Task: estimate the LAK on r2SCAN geometries result for a Ga atom (bonded to 4 O at 1.86 to 1.93 Å) in InGaZnO4 in the amorphous phase (pristine structure from quench run 4) (remark: such values missed their lab check; a learned potential made the glass).
Answer: ⁷¹Ga quadrupole coupling constant (C_Q) 14.8 MHz

Task: estimate the DFT (PBEsol) result for the solute Au on the (111) surface of Ni (Fm-3m) (unreconstructed, with the A step (close-packed, with a square microfacet), on the vicinal (557) surface with terraces 12.0 Å wide, one Au per 7.3 Å of step, with Au as an adatom on the terrace, in an fcc hollow) (remark: converged only to about 0.04 eV).
Answer: work-function shift Δφ with respect to the clean surface -0.21 eV